DFT results

When CsKZnSn in Amm2 is calculated with HSE06, the calculated max. energy gap near E_F is 0.691 eV and the calculated ε(lowest unoccupied) − ε(highest occupied) is 0.691 eV.

We ran HSE06+D3(BJ) on a neutral Hf vacancy in Cu2HfBr6 in R-3 (36-atom cell) and found that its calculated max. energy gap near E_F is 1.580 eV, its calculated ε(lowest unoccupied) − ε(highest occupied) is 0.128 eV, its total spin magnetic moment of the cell is 4 μB and its maximum local spin moment is 0.385 μB.

We ran HSE06 on a neutral nickel antisite on the indium site (Ni_{In}) in NiAgIn4 in #123 (24-atom host supercell, chemical potentials taken from the elemental phases) (remark: doubtful: it includes the strain energy of another functional's geometry) and found that its formation enthalpy is 1.20 eV.

When the (010) surface of InBiS2 in C2/m (3.7 Å film) is calculated with PBEsol, the IP is 5.34 eV.